Simulation summary

Compound  Symmetry  System  Theory  Remark  Result  measured
Al16 Rh7 Ti6  #225  -  HSEsol  -  near-Fermi-level density of states (DOS, window half-width ≈ 0.4 eV) 0.393 states/eV per atom  -
Pt1 Rb2 Te2  #12  Li on the Pt site (LiPt), sublattice concentration 1/7  r2SCAN+rVV10  -  max. atomic spin moment m<sub>s</sub> 0.080 μ_B  -
Hf<sub>2</sub>CSe MAX phase  -  neutral Se on the C site (SeC), 32-atom simulation cell  r2SCAN  -  near-Fermi-level density of states (DOS, window half-width ≈ 0.4 eV) 0.278 states/eV per atom  -
Ag2 F5 Pd1 (110)  #15  9.6 Å thin film  BLYP  -  calculated minimum direct band gap 0.238 eV  -
Ba1 Ca1 Cu1 O3  #2  Rb on the Ba site (RbBa), sublattice concentration 1/6  HISS  -  near-Fermi-level density of states (DOS, window half-width ≈ 0.4 eV) 0.077 states/eV per atom  -
Na2 Ni1 O4 Pd1  #10  -  HSE06  -  near-Fermi-level density of states (DOS, window half-width ≈ 0.4 eV) 0.000 states/eV per atom; max. atomic spin moment m<sub>s</sub> 1.729 μ_B  -
S1 Se5 Zn6  #25  In on the Zn site (InZn) (site 3 of 4), sublattice concentration 1/24  HSE06  -  calculated width of the largest electronic gap close to E<sub>F</sub> 2.089 eV; calculated gap between the highest occupied and lowest unoccupied levels 0.000 eV  -
Al1 Cu1 Se1 Te1  #9  S on the Te site (STe), sublattice concentration 1/10  DD-RSH-CAM+SOC  -  calculated width of the largest electronic gap close to E<sub>F</sub> 2.462 eV; calculated gap between the highest occupied and lowest unoccupied levels 2.462 eV  -
Al6 Gd2 Y1 Zn6  #69  -  HSE06  -  total magnetic moment per atom 0.95 μ_B/atom  -
Ni3Cu2Al  P-3  neutral H interstitial, 36-atom cell  r2SCAN  -  near-Fermi-level density of states (DOS, window half-width ≈ 0.4 eV) 0.732 states/eV per atom  -
MgSnBi2  I-42d  (110) surface, 11.9 Å film  PBEsol  doubtful: the gap is so narrow that the bands may be crossed or inverted  calculated energy band gap 0.08 eV  -
Nb1 Rh1 (101)  #123  9.1 Å thin film  HSE06  -  near-Fermi-level density of states (DOS, window half-width ≈ 0.2 eV) 0.650 states/eV per atom  -
B2 C1 V5  #140  Ti on the vanadium site (Ti<sub>V</sub>) (8-fold site), 10% Ti-doped  r2SCAN  -  lattice parameter along the a axis 5.582 Å; c lattice constant 10.27 Å; average distance from the impurity site to the 8 nearest atoms 2.393 Å; lattice volume change on a per-atom basis 1.814 %  -
La2 Ni1 Sb1 (010)  #62  6.7 Å thin film  HSE06  -  near-Fermi-level density of states (DOS, window half-width ≈ 0.2 eV) 0.570 states/eV per atom  -
UCu2Ge2  I4/mmm  -  PBEsol  -  lattice parameter along the a axis 3.972 Å; c lattice constant 10.28 Å; density 10.45 g/cm^3; average nearest-neighbour interatomic distance 2.531 Å; shortest interatomic distance d<sub>min</sub> 2.397 Å  a = 4.058, c = 10.207 Å (ThCr2Si2 type)
S2 Sc1 Se3 Si1 Y5  #8  -  N12  -  near-Fermi-level density of states (DOS, window half-width ≈ 0.4 eV) 0.401 states/eV per atom  -